Simulation summary

TiVW2O10 (space group Pmm2, No. 25) | DFT-PBE | mean interatomic distance between vanadium and its 4 nearest neighbouring atoms 1.833 Å